lithium calcium hydride LiCaH3 (space group Pm-3m)
functional: evGW0
calculated electronic band gap: 3.50 eV

lithium calcium nitride LiCaN (space group P42/mmc)
functional: DFT-HSE06
calculated electronic band gap: 2.05 eV